Computed values

Formula  Symmetry  Case  Functional  Remark  Result
Na3Sr2CaSb2Bi  Amm2  neutral strontium-on-calcium antisite, simulation box of 36 atoms  HSE06 hybrid DFT  -  theoretical largest energy gap near the Fermi level 1.223 eV; theoretical ε(lowest unoccupied) − ε(highest occupied) 1.223 eV
(110)-oriented TaMo surface  P4mm  4.5-Å-thick slab  r2SCAN meta-GGA  -  mean NN distance 2.581 Å; distance between the top and bottom atomic planes of the slab 2.116 Å; shortest interatomic contact 2.515 Å
PbCdI4  C2/m  cadmium-site aluminum, substitution level 1/6  PET-OMat-S+D3(BJ) (machine-learned potential)  -  substitutional energy 0.36 eV
(001)-oriented CaPt4Ge2 surface  P42/mnm  9.8-Å-thick slab  HSE06 hybrid DFT  -  electron work function 4.42 eV
InAlSbAs  P3m1  Zn substituting for Al, 1 in 9  r2SCAN meta-GGA  -  theoretical largest energy gap near the Fermi level 0.251 eV; theoretical ε(lowest unoccupied) − ε(highest occupied) 0.000 eV
Ba3UAgS6  R-3c  -  HSEsol  doubtful: the step to a band edge, which was taken from another method's bands, may not hold here  theoretical largest energy gap near the Fermi level 2.973 eV; theoretical ε(lowest unoccupied) − ε(highest occupied) 2.973 eV
SrY2F8  P4/mmm  Cl substituting for F, 1 in 24  DFT (PBEsol)  -  substitutional energy 2.55 eV
Mn2Fe3Co2Ni3  Pm  neutral missing cobalt atom (next to 2 Co, 4 Fe, 4 Mn and 2 Ni), 30-atom simulation cell, with respect to the elemental phases  DFT (PBEsol)  doubtful  defect formation energy 1.75 eV
TiRhGe  P63/mmc  (10-10) surface, 11.2 Å film  HSE06 hybrid DFT  -  theoretical band gap 0.00 eV
Sc2NbSi2  P4/mbm  scandium-site hafnium, substitution level 1/12  DFT-LDA  -  density of states N(E) averaged over approximately E_F ± 0.4 eV 0.806 states/eV per atom
Hf9Se2S16  R3m  dopants far apart  HSE06+D3  -  theoretical largest energy gap near the Fermi level 1.847 eV; theoretical ε(lowest unoccupied) − ε(highest occupied) 1.847 eV; pair association energy (negative favors association) -0.004 eV
Ti4AuAsN2  P-6m2  P substituting for As, 1 in 4  r2SCAN meta-GGA  -  unit-cell parameter a 3.098 Å; lattice constant c 12.51 Å; mean dopant–neighbour distance over the 6 closest atoms 2.528 Å; volume change per atom -0.686 %
AgPd5Al9  R3  -  PET-MAD-S 1.6 (machine-learned potential)  -  G_VRH 68.57 GPa; Hill Young's modulus E_H 173.3 GPa; Γ-point frequency of the computational cell's topmost phonon branch 367.5 cm-1; alloy formation enthalpy from the P-3m1 parent compounds Ag2Al3 and Pd2Al3 -17.06 meV per atom; polycrystalline Poisson's ratio ν (Hill average) 0.264; longitudinal sound speed in the polycrystalline material 5.949 km/s
(100)-oriented CePdAl3 surface  I4mm  6.4-Å-thick slab  MS-PBEl  -  electron work function 3.87 eV
(001)-oriented Ni4Cu4Zn surface  I4/mmm  5.3-Å-thick slab  DFT (PBEsol)  -  γ_surf 2.21 J m-2
MnPd9Au2  P4/mmm  gold-site silver, substitution level 1/4  r2SCAN meta-GGA  -  unit-cell parameter a 3.925 Å; lattice constant c 11.91 Å; mean dopant–neighbour distance over the 12 closest atoms 2.802 Å; volume change per atom -0.133 %